First-principles data

formula & case & theory & remark & reactant adsorption energy (negative if bound) [eV] & net reaction energy including product desorption, from separated reactants to separated products [eV] & pre-desorption reaction energy, from separated reactants to adsorbed products [eV] & energy of desorption of the gaseous product [eV] \\
\hline
Si(110) surface with H termination & reaction Si3H8(g) + H* → SiH3* + Si2H6(g) (exchange with a surface group; the molecule's Si atom gives one of its own H atoms to the leaving group, and takes the surface's) at a surface Si atom, surface cell area 1.25 nm² & ωB97M-V//r²SCAN+rVV10 with a CCSD(T) cluster correction & not checked against measurements & -0.43 & -0.20 & -0.46 & 0.26 \\